Simulation summary

amorphous indium tin zinc oxide (In:Sn:Zn = 3:1:2 in atomic ratio) with interstitial hydrogen, average over sites
functional: DD-PBE0 + transition-state theory with r²SCAN prefactors
remark: a learned potential made the glass; not checked against measurements; in r2SCAN it would probably ionise first at some sites; a larger cell would probably lower r2SCAN's barrier at some sites
log10(rate/s⁻¹) at T = 100 °C, metal-bound H hopping to another metal by the lowest-barrier path, charge -1: 2.5
log10(rate/s⁻¹) at T = 250 °C, metal-bound H hopping to another metal by the lowest-barrier path, charge -1: 5.6

H at an O vacancy site in amorphous Sn Zn oxide with Sn and Zn in the atomic ratio 1:2, average over sites
functional: HSE06 + transition-state theory with r²SCAN prefactors
remark: a learned potential made the glass; not checked against measurements
lg(k/s⁻¹) at 100 °C of the lowest-barrier reaction turning metal-bound H into hydroxyl, q = +1: 0.9
lg(k/s⁻¹) at 250 °C of the lowest-barrier reaction turning metal-bound H into hydroxyl, q = +1: 4.4
lg(k/s⁻¹) at 400 °C of the lowest-barrier reaction turning metal-bound H into hydroxyl, q = +1: 6.4

oxygen vacancy in amorphous mixed Sn–Zn oxide, metal ratio Sn:Zn = 2:1, average over sites
functional: HSE06 + transition-state theory with r²SCAN prefactors
remark: a learned potential made the glass; not checked against measurements
log10 rate constant (s⁻¹) at 100 °C for the lowest-barrier vacancy migration step, q = +2: 4.1
log10 rate constant (s⁻¹) at 250 °C for the lowest-barrier vacancy migration step, q = +2: 6.7
log10 rate constant (s⁻¹) at 400 °C for the lowest-barrier vacancy migration step, q = +2: 8.2

O-site F in amorphous In-Zn mixed oxide ([In]:[Zn] = 1:3), average over sites
functional: HSE06 (relaxed in HSE06) + transition-state theory with r²SCAN prefactors
remark: a learned potential made the glass; not checked against measurements; a lower hop is often missed; one hop doesn't show how mobile it is
log10(rate/s⁻¹) of the lowest-barrier F hop to a new site, q = +1, T = 100 °C: -9.1
log10(rate/s⁻¹) of the lowest-barrier F hop to a new site, q = +1, T = 250 °C: -2.8
log10(rate/s⁻¹) of the lowest-barrier F hop to a new site, q = +1, T = 400 °C: 0.7

low-density amorphous InGaZnO₄ (mass density 5.53 g/cm³) containing an F_i defect, average over sites
functional: HSE06 + transition-state theory with r²SCAN prefactors
remark: a learned potential made the glass; not checked against measurements; a lower hop is often missed; one hop doesn't show how mobile it is
log10(rate/s⁻¹) of the lowest-barrier F hop to a new site, q = -1, T = 100 °C: -2.0
log10(rate/s⁻¹) of the lowest-barrier F hop to a new site, q = -1, T = 250 °C: 2.2
log10(rate/s⁻¹) of the lowest-barrier F hop to a new site, q = -1, T = 400 °C: 4.6

interstitial O in amorphous In-Ga-Zn oxide (In:Ga:Zn = 2:1:3), mean over sites
functional: DD-PBE0 + transition-state theory with r²SCAN prefactors
remark: a learned potential made the glass; not checked against measurements; it may sooner change its charge at most sites; a lower hop is often missed
log₁₀ of the minimum-barrier O–O bond-hopping rate to another pair of O (per s), charge 0, at 100 °C: -7.4
log₁₀ of the minimum-barrier O–O bond-hopping rate to another pair of O (per s), charge 0, at 250 °C: -1.5
log₁₀ of the minimum-barrier O–O bond-hopping rate to another pair of O (per s), charge 0, at 400 °C: 1.8

amorphous indium aluminum zinc oxide (In:Al:Zn = 3:1:2 in atomic ratio) with interstitial hydrogen, average over sites
functional: r²SCAN + transition-state theory
remark: a learned potential made the glass; not checked against measurements; in r2SCAN it would probably ionise first at some sites
log10(rate/s⁻¹) at T = 100 °C, metal-bound H hopping to another metal by the lowest-barrier path, charge -1: 3.1
log10(rate/s⁻¹) at T = 250 °C, metal-bound H hopping to another metal by the lowest-barrier path, charge -1: 5.9
log10(rate/s⁻¹) at T = 400 °C, metal-bound H hopping to another metal by the lowest-barrier path, charge -1: 7.4

O vacancy in amorphous In2O3 (in cells of 150 atoms), average over sites
functional: HSE06 + transition-state theory with r²SCAN prefactors
remark: a learned potential made the glass; not checked against measurements; leaves out hops that are too fast for the theory, which lowers the mean
log10 rate constant (s⁻¹) at 100 °C for the lowest-barrier vacancy migration step, q = +2: 4.0
log10 rate constant (s⁻¹) at 250 °C for the lowest-barrier vacancy migration step, q = +2: 6.6
log10 rate constant (s⁻¹) at 400 °C for the lowest-barrier vacancy migration step, q = +2: 8.0